a film of Ir3Si4 (100) [Pnma] on TiP2S6 (100) [Fdd2] was studied in r2SCAN+rVV10 with HSE06 band edges (remark: this method failed a lab check: a barrier's change between two metals on one substrate), where its barrier height ΦBn equals 0.49 eV and its barrier height ΦBp equals 1.83 eV. Within r2SCAN with HSE06 band edges, the PdPb2/6H-SiC (000-1) metal-semiconductor junction (remark: this method failed its lab check) is found to have a barrier height ΦBn of 1.21 eV and a barrier height ΦBp of 1.70 eV. Within r2SCAN+rVV10 with HSE06 band edges, a film of zirconium dodecaboride (110) [Fm-3m] on gallium antimonide (110) [F-43m] (remark: this method failed a lab check: a barrier's change between two metals on one substrate) is found to have a barrier height ΦBn of 0.19 eV and a barrier height ΦBp of 0.43 eV. Pm-3n Mo3Ga(100) on Cmcm Ca3VN3(100) was studied in r2SCAN+rVV10 with HSE06 band edges (remark: this method failed a lab check: a barrier's change between two metals on one substrate), where its barrier height ΦBn equals 1.05 eV and its barrier height ΦBp equals 0.86 eV. a film of Cr3C (010) [Pnma] on Ba5Nb4O15 (0001) [P-3m1] was studied in r2SCAN+rVV10 with HSE06 band edges (remark: this method failed a lab check: a barrier's change between two metals on one substrate), where its barrier height ΦBn equals 0.27 eV and its barrier height ΦBp equals 3.83 eV. Mg2Y on 6H-SiC(0001) was studied in r2SCAN with HSE06 band edges (remark: this method failed its lab check), where its barrier height ΦBn equals 1.93 eV and its barrier height ΦBp equals 0.98 eV. the rhenium monosilicide/silicon (111) metal-semiconductor junction, with interfacial Pt was studied in r2SCAN with HSE06 band edges (remark: this method failed its lab check), where its barrier height ΦBn equals 0.73 eV and its barrier height ΦBp equals 0.39 eV. Within r2SCAN+rVV10 with HSE06 band edges, osmium (0001)/SnO2-terminated barium stannate (001) is found to have a barrier height ΦBn of -0.05 eV. P6422 TaSi2(0001) on P63/mmc MoSe2(0001) was studied in r2SCAN+rVV10 with HSE06 band edges (remark: this method failed a lab check: a barrier's change between two metals on one substrate), where its barrier height ΦBn equals 0.50 eV and its barrier height ΦBp equals 0.90 eV. Within r2SCAN with HSE06 band edges, the Hf5Si3/silicon (110) metal-semiconductor junction, with interfacial P (remark: this method failed its lab check) is found to have a barrier height ΦBn of 0.16 eV and a barrier height ΦBp of 0.96 eV. the scandium monosilicide/silicon (110) metal-semiconductor junction, with interfacial C was studied in r2SCAN with HSE06 band edges (remark: this method failed its lab check), where its barrier height ΦBn equals 0.46 eV and its barrier height ΦBp equals 0.66 eV. Within r2SCAN with HSE06 band edges, Ti2Pd3 on ZnTe(001) (remark: this method failed its lab check) is found to have a barrier height ΦBn of 1.13 eV and a barrier height ΦBp of 0.83 eV. the iridium monosilicide/silicon (110) metal-semiconductor junction, with interfacial Zn was studied in r2SCAN with HSE06 band edges (remark: this method failed its lab check), where its barrier height ΦBn equals 0.67 eV and its barrier height ΦBp equals 0.45 eV. Fm-3m Cu(110) on P-4m2 InGaAs2(100) [zincblende (110)] was studied in r2SCAN+rVV10 with HSE06 band edges (remark: this method failed a lab check: a barrier's change between two metals on one substrate), where its barrier height ΦBn equals 0.11 eV and its barrier height ΦBp equals 0.45 eV. Within r2SCAN+rVV10 with HSE06 band edges, Pm-3m CoAl(111) on P63/mmc BN(0001) (remark: this method failed a lab check: a barrier's change between two metals on one substrate) is found to have a barrier height ΦBn of 2.85 eV and a barrier height ΦBp of 2.67 eV. Within r2SCAN with HSE06 band edges, the cobalt distannide/c-BN (001) metal-semiconductor junction (remark: this method failed its lab check) is found to have a barrier height ΦBn of 3.45 eV and a barrier height ΦBp of 2.33 eV. Within r2SCAN, substitutional Zn on the Ga site at the Pd(001)/GaAs(001) interface (at a coverage of 1.56 × 10¹⁴ atoms cm⁻²) (remark: an idealized interface; this method failed its lab check on Si and Ge) is found to have a barrier height for electrons (ΦB,n) of 0.85 eV and a ΦBp of 0.11 eV. a film of molybdenum disilicide (101) [I4/mmm] on HgCdO2 (11-1) [C2/m] was studied in r2SCAN+rVV10 with HSE06 band edges (remark: this method failed a lab check: a barrier's change between two metals on one substrate), where its barrier height ΦBn equals -0.09 eV and its barrier height ΦBp equals 1.94 eV. the hafnium (0001)–antimonene monolayer interface was studied in r2SCAN+rVV10 with HSE06 band edges (remark: this method failed a lab check: a barrier's change between two contacts, against spectra), where its barrier height ΦBn equals 0.756 eV and its barrier height ΦBp equals 0.714 eV. Within r2SCAN with hybrid band edges, Y0.7Nb0.3O1.8 on In2AsP (remark: a learned potential made the glass; this method failed its lab check) is found to have an electron injection barrier of 2.552 eV and a hole injection barrier of 2.122 eV. Within r2SCAN+rVV10 with HSE06 band edges, a film of tantalum (100) [Im-3m] on zirconia (001) [P42/nmc] (remark: this method failed a lab check: a barrier's change between two metals on one substrate) is found to have a barrier height ΦBn of 1.27 eV and a barrier height ΦBp of 4.42 eV. a film of titanium trialuminide (112) [I4/mmm] on tin niobate (100) [C2/c] was studied in r2SCAN+rVV10 with HSE06 band edges (remark: this method failed a lab check: a barrier's change between two metals on one substrate), where its barrier height ΦBn equals 0.97 eV and its barrier height ΦBp equals 1.51 eV. the titanium silicon carbide/diamond (100) metal-semiconductor junction was studied in r2SCAN with HSE06 band edges (remark: this method failed its lab check), where its barrier height ΦBn equals 4.06 eV and its barrier height ΦBp equals 1.24 eV. the YNi3/InAlP2 (001) metal-semiconductor junction was studied in r2SCAN with HSE06 band edges (remark: this method failed its lab check), where its barrier height ΦBn equals 0.73 eV and its barrier height ΦBp equals 1.51 eV.